Calculated properties

Q: What does r2SCAN+D3(BJ)-ATM give for Ir substituting for Sr in tetragonal SrTiO3 (space group I4/mcm) (1 in 8)?
A: The net spin moment of the cell is 3 μB and the largest spin moment on one atom is 2.138 μB.

Task: estimate the vdW-DF-cx result for a Cd atom occupying a Si lattice site (Cd_Si) in low quartz (SiO2) (1 out of 18).
Answer: net spin moment of the cell 2 μB and largest spin moment on one atom 0.356 μB

Q: What does M05-2X give for the neutral C vacancy (V_C) in HgC4N2H4Br2 (space group C2/m) (26 atoms per supercell) (remark: doubtful: the cell's symmetry or starting geometry may have kept it from a lower structure)?
A: The net spin moment of the cell is 2 μB.

Task: estimate the WC result for a Zr atom occupying a Ba lattice site (Zr_Ba) in rock-salt BaO (space group Fm-3m) (1 out of 16) (remark: doubtful).
Answer: net spin moment of the cell 0.444 μB and largest spin moment on one atom 0.009 μB

Task: estimate the LDA result for a neutral interstitial H atom (H_i) in Ge1 Mg1 O8 P2 (space group C2/m) (48 atoms per supercell) (remark: doubtful).
Answer: net spin moment of the cell 0.018 μB and largest spin moment on one atom 0.003 μB

Q: What does r2SCAN+D4 give for Bi substituting for Si (site 2 of 7) in 21R-SiC (space group R3m) (4.76% Bi) (remark: doubtful: the cell isn't fully relaxed)?
A: The net spin moment of the cell is 0.288 μB and the largest spin moment on one atom is 0.039 μB.

Q: What does HSE06 give for a Bi atom occupying a Si lattice site (Bi_Si) in Cd1 Cu2 Se2 Si1 Te2 (space group C2) (1 out of 5) (remark: doubtful)?
A: The net spin moment of the cell is 1 μB.

Task: estimate the r2SCAN result for a Co atom occupying a Zn lattice site (Co_Zn) in stannite-type Cu2ZnSiTe4 (1 out of 4).
Answer: net spin moment of the cell 3 μB and largest spin moment on one atom 2.286 μB